First-principles data

monoclinic PbTi₂O₆ (C2/m) was studied in r²SCAN shifted to the HSE06 gap, where its n(589 nm) at 5° from the a axis equals 2.46, its n (λ = 589 nm, E nearly ⊥ ab) equals 2.57 and its refractive index nb at 589 nm equals 2.63.

Nd3S2Br5 (Pnma) was studied in r²SCAN+rVV10 shifted to the HSE06 gap, where its refractive index n along [100] at λ = 589 nm equals 2.33, its refractive index nb at 589 nm equals 2.31 and its nc(589 nm) equals 2.26.

Within r²SCAN+rVV10 shifted to the HSE06 gap, rhombohedral Cs₄ZnSb₂ (R-3m) is found to have a refractive index at 589 nm (E ⊥ c) of 2.62 and a nc(589 nm) of 3.50.

Within r²SCAN shifted to the HSE06 gap, triclinic YbSi₂O₂N₂ (P1) is found to have a refractive index at 589 nm normal to the ac plane of 1.99, a n(589 nm) at 7° from the a axis of 2.01 and a n (λ = 589 nm, E nearly ⊥ ab) of 2.10.

Within r²SCAN+U shifted to the HSE06 gap, Mg6ZnVO8 (P4/mmm) is found to have a refractive index at 589 nm (E ⊥ c) of 1.85 and a nc(589 nm) of 1.82.

Within r²SCAN+rVV10 shifted to the HSE06 gap, monoclinic C₂H₄LiO₅P (P2₁/c) is found to have a n(589 nm) at 37° from the a axis of 1.52, a refractive index nb at 589 nm of 1.60 and a n (λ = 589 nm, E at 41° to c) of 1.65.

CaYAuSe3 (Cmcm) was studied in r²SCAN shifted to the HSE06 gap, where its refractive index n along [100] at λ = 589 nm equals 3.20, its refractive index nb at 589 nm equals 3.15 and its nc(589 nm) equals 3.18.

orthorhombic Cs₂TiTeSe₂ (Cmcm) was studied in r²SCAN+rVV10 shifted to the HSE06 gap, where its refractive index n along [100] at λ = 589 nm equals 2.51, its refractive index nb at 589 nm equals 2.94 and its nc(589 nm) equals 2.24.

Tl(NO3)2 (P1) was studied in r²SCAN shifted to the HSE06 gap, where its n (λ = 589 nm, E at 53° to c) equals 1.73, its principal refractive index at 589 nm (14° from b) equals 1.78 and its n (λ = 589 nm, E at 40° to c) equals 1.80.

Within r²SCAN shifted to the HSE06 gap, orthorhombic PbGa₂O₅ (Cmcm) is found to have a refractive index n along [100] at λ = 589 nm of 2.07, a refractive index nb at 589 nm of 2.14 and a nc(589 nm) of 2.30.

monoclinic In₂GeS₄ (C2/m) was studied in r²SCAN shifted to the HSE06 gap, where its n (λ = 589 nm, E at 14° to c) equals 3.33, its refractive index nb at 589 nm equals 3.59 and its n(589 nm) at 39° from the a axis equals 4.06.

Within r²SCAN+rVV10 shifted to the HSE06 gap, RbInSnCl4 (I4mm) is found to have a refractive index at 589 nm (E ⊥ c) of 2.82 and a nc(589 nm) of 2.10.

rhombohedral LiSr₃AuO₆ (R-3c) was studied in r²SCAN shifted to the HSE06 gap, where its refractive index at 589 nm (E ⊥ c) equals 2.16 and its nc(589 nm) equals 2.20.

Within r²SCAN+rVV10 shifted to the HSE06 gap, rhombohedral CsLi₂SbI₆ (R-3) is found to have a refractive index at 589 nm (E ⊥ c) of 2.33 and a nc(589 nm) of 2.24.

monoclinic (NH₄)₂Ge₇O₁₅ (C2/c) was studied in r²SCAN shifted to the HSE06 gap, where its n(589 nm) at 25° from the a axis equals 1.68, its n (λ = 589 nm, E at 39° to c) equals 1.69 and its refractive index nb at 589 nm equals 1.69.

trigonal TlAcUO₆ (P-31c) was studied in r²SCAN shifted to the HSE06 gap, where its refractive index at 589 nm (E ⊥ c) equals 2.14 and its nc(589 nm) equals 2.05.